First-principles data

[hybrid DFT (HSE06)] orthorhombic CdMg3O4 (Cmmm), pressurized to 5 GPa: calculated smallest direct gap = 4.297 eV
[hybrid DFT (HSE06)] trigonal HgNaLiF6 (P312): average volume per atom = 13 Å3/atom
[DFT-LDA] tetragonal CdLaAsO (P4/nmm), using the LaZnAsO cell parameters: lowest zone-centre optic mode frequency (negative when imaginary) = 76.09 1/cm
[DFT (r2SCAN)] orthorhombic Cu5Co (Cmmm), using the PdCu5 cell parameters: calculated bandgap = 0.0 eV
[MACE-MPA-0 (machine-learned potential)] Ta4Nb3 (P6/mmm), -2.4% biaxial strain in the (0001) plane: average volume per atom = 18 Å3/atom
[BLYP] hexagonal NaBrF2 (P63/mmc): formation enthalpy = -1.9 eV atom⁻¹
[DFT-LDA] cubic GaNiNb6 (Pm-3) (remark: doubtful: it includes the strain energy of another functional's geometry): formation enthalpy = -0.1 eV atom⁻¹
[DFT (r2SCAN)] 15R-SiC (R3m), at 15 GPa: static relative permittivity = 10 [measured: SiC (15R, R3m) at ambient pressure: static permittivity 9.7 (in the basal plane)]
[SOGGA11] rhombohedral InZr2S (R3m): formation enthalpy = -1.1 eV atom⁻¹
[PBEsol+DMFT] rhombohedral V2NbC2 (R-3m): largest long-lived d-shell local moment in the paramagnetic state = 0.140 μ_B, largest unscreened (instantaneous) d-shell local moment = 1.770 μ_B, effective mass enhancement = 1.206
[DFT (PBEsol)] rhombohedral AlGaP2 (R-3m) (remark: without LO-TO splitting): ω_max(Γ) = 463 1/cm
[MACE-MPA-0 (machine-learned potential)] TiO2(B) (C2/m), sheared by +1.5% between the [001] and [010] axes: strain energy Es = 0.551 meV atom⁻¹, shear stress = 0.959 GPa